* nitrogen replacing silicon at the interface between MoSi2(001) and Si(110), 1.59×10¹⁴ cm⁻²: DFT (r2SCAN) (remark: another sort of site lies lower; the contact is strongly strained; the reference site may not be converged; a lone dopant may differ; an idealized interface; this method failed its lab check) solute segregation energy ΔE_seg referenced to a bulk-like site in Si -1.83 eV, energy of segregation to the interface from within MoSi2 -3.86 eV, relative solute energy in bulk MoSi2 (solute in bulk Si taken as zero) 2.03 eV
* substitutional Zr on the Co site at the CoSi2(001)/Si(001) interface (7-fold model), 0.84×10¹⁴ cm⁻²: DFT (r2SCAN) (remark: another sort of site lies lower; the contact is strongly strained; an idealized interface; this method failed its lab check) energy of segregation to the interface from within CoSi2 -3.35 eV
* fluorine in an interstitial site at the 4H-SiC(0001)/Ti3SiC2(0001) interface, 0.76×10¹⁴ cm⁻²: DFT (r2SCAN) (remark: the reference site may not be converged; an idealized interface; this method failed its lab check on Si and Ge) dopant energy at the interface minus that in bulk 4H-SiC -3.01 eV, energy of segregation to the interface from within Ti3SiC2 -0.35 eV
* Ge occupying the Si site at the SiO2/Si(111) boundary, abrupt model, 1.95×10¹⁴ cm⁻²: DFT (r2SCAN) (remark: an idealized interface; this method failed its lab check) solute segregation energy ΔE_seg referenced to a bulk-like site in Si -0.09 eV, dopant-induced potential step at the SiO2/Si interface (positive when SiO2 bands rise relative to Si) -0.03 eV